{"formula": "MnCoPd2Ni8", "sg": "P-1, no. 2", "xc": "r2SCAN", "theoretical band gap [eV]": 0.00}
{"formula": "orthorhombic PdSn (1 1 0) surface", "case": "9.9 Å film", "xc": "HSE06", "work function φ [eV]": 4.41}
{"formula": "LaY4Au5", "case": "(110) film, about 10 Å thick, with Cu for the outermost Au", "xc": "HSE06", "density of states N(E) averaged over approximately E_F ± 0.2 eV [states/eV per atom]": 0.737}
{"formula": "Sc2Hf2Ir3", "sg": "C2/m, no. 12", "xc": "LDA", "density of states N(E) averaged over approximately E_F ± 0.4 eV [states/eV per atom]": 0.415}
{"formula": "InGaAsSb", "sg": "P2221", "case": "(110) surface, 13.0 Å film", "xc": "r2SCAN", "ionisation energy [eV]": 4.87}
{"formula": "MgZn4S4Te", "sg": "R3m, no. 160", "xc": "PET-MAD-S 1.6 (machine-learned potential)", "lowest zone-centre optic mode frequency (negative when imaginary) [cm⁻¹]": 37.07}
{"formula": "BaCa2Au2", "sg": "I4/mmm", "case": "Cu substituting for Au, 1 in 10", "xc": "r2SCAN", "density of states N(E) averaged over approximately E_F ± 0.4 eV [states/eV per atom]": 0.716}
{"formula": "Na2YBiTe4", "sg": "P2/m, no. 10", "case": "Sn_Bi, 1 in 4", "xc": "r2SCAN", "unit cell dimension a [angstrom]": 7.734, "length of lattice vector b [angstrom]": 4.432, "length of lattice vector c [angstrom]": 7.940, "mean distance between the dopant and its 6 nearest neighbours [angstrom]": 3.089, "relative variation of the volume per atom [%]": -0.594}
{"formula": "SrCu2O2", "sg": "I4_1/amd, no. 141", "case": "Zn_Cu, 1 in 12", "xc": "r2SCAN+SOC", "remark": "doubtful: it includes the strain energy of another functional's geometry", "ΔE_sub [eV]": 0.74}
{"formula": "IrRhSn", "sg": "Pnma, no. 62", "xc": "SCAN", "remark": "doubtful: it includes the strain energy of another functional's geometry", "alloy formation enthalpy from the Pnma parent compounds Rh2Sn and Ir2Sn [meV per atom]": -3.286}
{"formula": "MgNi4Ga3 (10-10) surface", "sg": "R-3m, no. 166", "case": "3.6 Å film", "xc": "SevenNet-l3i5 (machine-learned potential)", "γ_surf [J/m^2]": 1.18}
{"formula": "Hg3ZnS4", "sg": "Cm", "case": "(010) surface, 8.1 Å film", "xc": "r2SCAN", "γ_surf [J/m^2]": 0.26}
{"formula": "Co3Se4O10Cl2", "sg": "C2/m", "xc": "r2SCAN+rVV10", "theoretical largest energy gap near the Fermi level [eV]": 1.607, "theoretical HOMO-LUMO energy gap ΔE_HL [eV]": 1.607}
{"formula": "La3Au3Zn8", "sg": "P-1, no. 2", "case": "Au_i×, 28-atom cell", "xc": "r2SCAN", "density of states N(E) averaged over approximately E_F ± 0.4 eV [states/eV per atom]": 0.464}
{"formula": "BAs", "case": "(110)-cut slab, about 12 Å thick, with P for the outermost As", "xc": "PBEsol", "density of states N(E) averaged over approximately E_F ± 0.2 eV [states/eV per atom]": 0.063}
{"formula": "Pt2Cu3", "sg": "P4_2/m, no. 84", "xc": "WC", "remark": "doubtful: it includes the strain energy of another functional's geometry", "ΔE_f [eV atom⁻¹]": -0.10}
{"formula": "Cs4CuNi3As4", "sg": "P1", "xc": "r2SCAN+rVV10", "density of states N(E) averaged over approximately E_F ± 0.4 eV [states/eV per atom]": 0.589}
{"formula": "Cu3V2O8", "sg": "P-1, no. 2", "case": "Hf_V, 1 in 4", "xc": "r2SCAN", "theoretical HOMO-LUMO energy gap ΔE_HL [eV]": 0.421}
{"formula": "La4Pt3Zn", "sg": "Pmm2, no. 25", "case": "V_Pt× (site 3 of 3), 32-atom cell", "xc": "SOGGA", "density of states N(E) averaged over approximately E_F ± 0.4 eV [states/eV per atom]": 0.866}
{"formula": "Ti2V2GeSi", "sg": "P4mm, no. 99", "case": "Ge_Ti× (next to 4 Ge and 1 Si), 24-atom cell", "xc": "PBEsol", "density of states N(E) averaged over approximately E_F ± 0.4 eV [states/eV per atom]": 0.651}
{"formula": "PtNiCu6", "sg": "C2/m", "case": "(010) surface, 9.1 Å film", "xc": "HSE06", "theoretical band gap [eV]": 0.00}
{"formula": "Hf3N2O3", "sg": "Cm", "case": "Se substituting for N (site 1 of 4), 1 in 8", "xc": "DSH", "theoretical HOMO-LUMO energy gap ΔE_HL [eV]": 1.756, "total spin magnetic moment of the cell [Bohr magnetons]": 1, "maximum local spin moment [Bohr magnetons]": 0.167}
{"formula": "Tl2MnCl2Br4", "sg": "I4/mmm, no. 139", "xc": "PBEsol+DMFT", "largest paramagnetic-state d-shell local moment at long times [Bohr magnetons]": 3.327, "highest instantaneous on-site magnetic moment of the d electrons [Bohr magnetons]": 3.535}
{"formula": "CuGaSi2O6", "sg": "R3", "case": "neutral Cu-on-Si antisite (site 1 of 2), 40-atom cell", "xc": "MS1", "remark": "doubtful: the moment doesn't fit the electron count, so bands are partly filled on this k-mesh", "total spin magnetic moment of the cell [Bohr magnetons]": 2.433, "maximum local spin moment [Bohr magnetons]": 0.678}
{"formula": "Sr4Ti4O11", "sg": "Pmm2", "case": "P substituting for O (site 1 of 5), 1 in 22", "xc": "SCAN+rVV10", "remark": "doubtful: it includes the strain energy of another functional's geometry", "ΔE_sub [eV]": 6.28}
{"formula": "ScZr2Zn5 (1 0 0) surface", "sg": "I4/mmm, no. 139", "case": "4.4 Å film", "xc": "HSE06", "work function φ [eV]": 3.91}
{"formula": "CrIrNi", "sg": "P2_1/m, no. 11", "xc": "PBEsol", "compression modulus [GPa]": 304}
{"formula": "Ti2Pd2In", "sg": "P4/mbm", "case": "(100) surface, 14.7 Å film", "xc": "r2SCAN", "work function φ [eV]": 3.89}
{"formula": "D022 NbAl3", "case": "Ge_Al (site 2 of 2), 1 in 27", "xc": "MS-B86bl", "remark": "doubtful: it includes the strain energy of another functional's geometry", "ΔE_sub [eV]": 0.45}
{"formula": "Sc4RhPd2Au (10-10) surface", "sg": "R-3m, no. 166", "case": "6.7 Å film", "xc": "PET-OMAD-S (machine-learned potential)", "γ_surf [J/m^2]": 1.44}
{"formula": "Sr2MgAu4Ge3", "sg": "P-4m2, no. 115", "case": "V_Au× (site 3 of 3), 30-atom cell, from the pure elements", "xc": "PBEsol", "formation enthalpy [eV]": 1.48}
{"formula": "In5GaP6 (1 0 0) surface", "sg": "C2, no. 5", "case": "18.5 Å film", "xc": "r2SCAN+D3(BJ)", "electron affinity (EA) [eV]": 3.91}